First-principles data

According to ωB97X-D3(BJ), gaseous TaCl4(OiPr)⁻ (doublet, anion of: tetrachloro(isopropoxo)tantalum) has a zero-point energy of 2.808 eV.
At the ωB97X-D3(BJ) level, gaseous C2HCl3 (name: trichloroethylene) shows a zero-point energy of 0.692 eV, a lowest harmonic wavenumber of 174 cm-1 and a highest harmonic wavenumber of 3256 cm-1.
At the ωB97X-D3(BJ) level, gaseous SiF2ClBr⁻ (doublet, anion of: bromochlorodifluorosilane) shows a zero-point energy of 0.205 eV, a lowest harmonic wavenumber of 108 cm-1 and a highest harmonic wavenumber of 845 cm-1.
At the ωB97X-D3(BJ) level, gaseous AsOI2 (name: diiodooxoarsenic) shows a zero-point energy of 0.116 eV.
According to ωB97X-D3(BJ), gaseous Y(vinyl)Cl2⁻ (doublet, anion of: dichloro(vinyl)yttrium) has a zero-point energy of 1.138 eV, a lowest harmonic wavenumber of 50 cm-1 and a highest harmonic wavenumber of 3131 cm-1.
At the ωB97X-D3(BJ) level, gaseous PdI2 (name: palladium diiodide) shows a zero-point energy of 0.035 eV.
According to ωB97X-D3(BJ), gaseous SH(OiPr) (name: hydrido(isopropoxo)sulfur) has a zero-point energy of 2.946 eV.
According to ωB97X-D3(BJ), gaseous Hf(NEt2)2⁺ (doublet, rearranged, cation of: bis(diethylamido)hafnium) has a zero-point energy of 7.596 eV.